* B3 magnesium telluride: HSE06+BSE refractive index at 589 nm with excitons 2.747
* CN2NbW2 in Amm2, -3% uniaxial strain along [100]: r²SCAN lattice constant a 2.761 Å, lattice constant b 2.938 Å, lattice constant c 15.27 Å, density 13.43 g/cm³, mean distance to the nearest neighbour 2.176 Å, shortest distance from N to its first shell of neighbours 2.175 Å
* SrGaSiH in P3m1: GW (G₀W₀@HSE06) theoretical smallest direct gap 1.877 eV
* ordered Cd0.25Hg0.25Zn0.5Se0.125S0.875 in Pm: PBEsol hole mass (harmonic mean over directions) 0.251 m_e